We ran r2SCAN meta-GGA on monoclinic HfSeTe₃V (Pm) (with the lattice vectors of HfNbSeTe₃) and found that its total magnetic moment per atom is 0.2 μ_B/atom.
We ran BLYP on tetragonal Co₂MnTa (P4/mmm) (parallel magnetic moments) and found that its total magnetic moment per atom is 0.5 μ_B/atom.